* trigonal Cr2NaK3Br9 in P-3m1: r²SCAN+U+rVV10 average atomic basin volume of potassium from Bader analysis 24.1 Å^3, average atomic basin volume of sodium from Bader analysis 8.4 Å^3, average atomic basin volume of chromium from Bader analysis 10.9 Å^3, average atomic basin volume of bromine from Bader analysis 37.5 Å^3
* monoclinic Al2Se4O11 in Pc: r2SCAN meta-GGA 11 component of the elastic stiffness tensor in Voigt notation 131 GPa, 12 component of the elastic stiffness tensor in Voigt notation 36.0 GPa, 13 component of the elastic stiffness tensor in Voigt notation 38.2 GPa, 22 component of the elastic stiffness tensor in Voigt notation 118 GPa, 23 component of the elastic stiffness tensor in Voigt notation 63.5 GPa, 33 component of the elastic stiffness tensor in Voigt notation 143 GPa
* tetragonal PtCo in P4/nmm: r2SCAN meta-GGA (remark: metallic, and in good metals electrons carry most of the heat) Pugh's ratio B/G 2.61, compressional wave velocity 4.77 km s⁻¹, sound velocity vT (shear mode) 2.40 km s⁻¹, mean sound velocity vm 2.69 km s⁻¹, Debye temperature θD 339 K, minimum lattice thermal conductivity 0.95 W m⁻¹ K⁻¹
* triclinic C12H13Br2N3Pd in P-1: r²SCAN+rVV10 shifted to the HSE06 gap refractive index at 589 nm in a direction 27° from the a axis 1.66, refractive index at 589 nm for light polarized at 27° to b 2.00, principal refractive index at 589 nm (axis inclined 43° to c) 2.06
* monoclinic Pb2KRb2F7 in C2/m: r2SCAN meta-GGA electron density-of-states effective mass 0.72 m_e, electron effective density of states (Nc) at 300 K 1.5e+19 cm^-3, energy difference between the first and second conduction bands 0.94 eV, effective hole mass 2.2 m_e, DOS effective mass m*_DOS (holes) 2.0 m_e, NV (300 K) 7.2e+19 cm^-3
* trigonal PuSrCsBr6 in P-31c: r²SCAN+rVV10 calculated Eg^dir 1.10 eV, calculated fundamental gap including spin–orbit effects 0.94 eV
* La2Pd4SbAs3 in P-4m2: r2SCAN meta-GGA small-sphere absorption in water over the 400–700 nm range 18 μm²/μm³, small-sphere absorption in water over the 700–1350 nm range 8.5 μm²/μm³
* monoclinic C2H10Cl2N2 in P21/c: r²SCAN+rVV10 effective mass of electrons at an angle of 7° to the normal of the (100) plane 0.58 m_e, electron effective mass along b 0.80 m_e, electron effective mass at 7° from the c axis 1.1 m_e
* triclinic Pd2FeNa3O6 in P-1: r²SCAN+U ⟨q_Bader⟩(Na) 0.87 e, ⟨q_Bader⟩(Fe) 1.88 e, ⟨q_Bader⟩(Pd) 1.19 e, ⟨q_Bader⟩(O) -1.14 e
* orthorhombic Ir3Zr2Si4 in Cmce: r2SCAN meta-GGA cell volume per atom 15.2 Å^3/atom
* monoclinic NiCuO2 in C2/m: r²SCAN+U hull distance 31 meV/atom, density 6.65 g/cm³
* monoclinic MnCaGe2O6 in C2/c: r²SCAN+U shifted to the HSE06 gap energy at which direct absorption first reaches 1 per micrometre 3.80 eV, calculated energy difference ΔE (absorption onset minus band gap) 0.88 eV, energy at which direct absorption first reaches 10 per micrometre 5.50 eV, α at 589 nm (direct transitions only) 0.00 per μm, ideal solar conversion efficiency of a 0.5 micron thick PV cell without phonon-assisted absorption 0.8 %